DFT results

HSE06 hybrid DFT gives rhombohedral Sn2AlTaO6 in R-3, rhombohedral an electron effective mass m* of 0.30 m₀. r2SCAN meta-GGA predicts that cubic PtZnIn in F-43m, cubic has a cell parameter a of 6.173 Å, a density of 10.60 g/cm³ and a ⟨dNN⟩ of 2.673 Å. GGA-PBEsol predicts that rhombohedral Be3Cd2Zn2Te7 in R3m, rhombohedral has a bulk modulus B0 of 50 GPa. r2SCAN meta-GGA gives hexagonal CaPt3Al2 in P6/mmm, hexagonal a heat of formation of -1.12 eV/atom.